Computed values

hexagonal TiWRuC (P6̄m2)
functional: PET-OMAD-S (machine-learned potential)
shear modulus (Hill average): 93.05 GPa
Young's modulus (Hill average): 249.6 GPa
elastic constant C11: 448.0 GPa
elastic constant C12: 156.4 GPa
elastic constant C13: 169.8 GPa
elastic constant C33: 469.6 GPa

rhombohedral CdCSe₃ (R3̄c)
functional: DFT (PBEsol)
shear modulus (Hill average): 14.53 GPa
Young's modulus (Hill average): 39.44 GPa
elastic constant C11: 83.94 GPa
elastic constant C12: 45.25 GPa
elastic constant C13: 34.94 GPa

trigonal LaSi₂Ge₂ (P3̄m1)
functional: MACE-MPA-0 (machine-learned potential)
shear modulus (Hill average): 15.04 GPa
Young's modulus (Hill average): 41.82 GPa
elastic constant C11: 76.21 GPa
elastic constant C12: 68.23 GPa
elastic constant C13: 49.00 GPa
elastic constant C33: 86.54 GPa

delafossite ScCuO₂ (R3̄m)
functional: DFT (PBEsol)
shear modulus (Hill average): 47.07 GPa
Young's modulus (Hill average): 127.8 GPa
elastic constant C11: 218.9 GPa
elastic constant C12: 72.37 GPa
elastic constant C13: 110.4 GPa

cubic Na₄Br₃F (Pm3̄m)
functional: PET-OMAD-S (machine-learned potential)
shear modulus (Hill average): 14.20 GPa
Young's modulus (Hill average): 35.87 GPa
highest zone-centre vibration of the computed cell: 196.6 cm⁻¹
Poisson's ratio (Hill average): 0.263
longitudinal speed of sound in a polycrystal: 3.787 km/s
transverse speed of sound in a polycrystal: 2.147 km/s

Mg2Ni3N (R-3m)
functional: SevenNet-0 (machine-learned potential)
shear modulus (Hill average): 56.61 GPa
Young's modulus (Hill average): 151.1 GPa
elastic constant C11: 223.6 GPa
elastic constant C12: 103.3 GPa
elastic constant C13: 101.4 GPa
elastic constant C33: 332.3 GPa

cubic CoGe (Pm3̄m)
functional: MACE-MPA-0 (machine-learned potential)
shear modulus (Hill average): 30.79 GPa
Young's modulus (Hill average): 87.45 GPa
elastic constant C11: 215.0 GPa
elastic constant C12: 166.8 GPa
elastic constant C44: 36.26 GPa
Poisson's ratio (Hill average): 0.420

rhombohedral MgZnO₂ (R3̄m), ε_biax = +1.5% in the (0001) plane
functional: DFT (PBEsol)
shear modulus (Hill average): 77.68 GPa
Young's modulus (Hill average): 200.2 GPa
elastic constant C11: 285.1 GPa
elastic constant C12: 97.52 GPa
elastic constant C13: 90.28 GPa

B1 CsH
functional: DFT (PBE)
shear modulus (Hill average): 6.83 GPa
Young's modulus (Hill average): 16.39 GPa
elastic constant C11: 20.87 GPa
elastic constant C12: 3.17 GPa
elastic constant C44: 5.74 GPa

cubic Ta₃AlC (Pm3̄m)
functional: PET-OMAD-S (machine-learned potential)
shear modulus (Hill average): 57.71 GPa
Young's modulus (Hill average): 158.7 GPa
elastic constant C11: 342.9 GPa
elastic constant C12: 145.5 GPa
elastic constant C44: 39.67 GPa
Poisson's ratio (Hill average): 0.375

trigonal Al₃P₂As (P3m1)
functional: PET-OMAD-S (machine-learned potential)
shear modulus (Hill average): 40.36 GPa
Young's modulus (Hill average): 103.2 GPa
elastic constant C11: 140.0 GPa
elastic constant C12: 51.82 GPa
elastic constant C13: 42.08 GPa
elastic constant C33: 148.3 GPa

ZnSe, under uniaxial strain of -0.8% in the [001] direction
functional: DFT (PBEsol)
shear modulus (Hill average): 28.71 GPa
Young's modulus (Hill average): 75.30 GPa
energy relative to the unstrained cell: 0.267 meV/atom
uniaxial stress, positive in tension: -0.420 GPa
Poisson's ratio (Hill average): 0.311
measured: unstrained ZnSe (F-43m): shear modulus = 29.1 GPa, Young's modulus = 70.3 GPa (polycrystal, CVD), Poisson's ratio = 0.28 (polycrystal, CVD)

defect chalcopyrite CdIn2Te4 (I-4)
functional: PET-OMAD-S (machine-learned potential)
shear modulus (Hill average): 13.63 GPa
Young's modulus (Hill average): 34.54 GPa
elastic constant C11: 35.44 GPa
elastic constant C12: 18.36 GPa
elastic constant C13: 19.85 GPa
elastic constant C33: 35.71 GPa

YPd2Si2 (I4/mmm)
functional: PET-OMAD-S (machine-learned potential)
shear modulus (Hill average): 52.52 GPa
Young's modulus (Hill average): 139.3 GPa
elastic constant C11: 190.9 GPa
elastic constant C12: 77.43 GPa
elastic constant C13: 118.7 GPa
elastic constant C33: 208.7 GPa

B4Sb3P (P-43m)
functional: DFT (PBEsol)
shear modulus (Hill average): 96.28 GPa
Young's modulus (Hill average): 227.3 GPa
highest zone-centre vibration of the computed cell: 666.5 cm⁻¹
energy of mixing from BP and BSb in the F-43m structure: 87.97 meV/atom
Poisson's ratio (Hill average): 0.180
Vickers hardness (empirical estimate): 14.54 GPa

rhombohedral NaScS₂ (R3̄m)
functional: DFT (PBEsol)
shear modulus (Hill average): 36.55 GPa
Young's modulus (Hill average): 90.08 GPa
elastic constant C11: 122.2 GPa
elastic constant C12: 31.87 GPa
elastic constant C13: 29.42 GPa
elastic constant C33: 86.12 GPa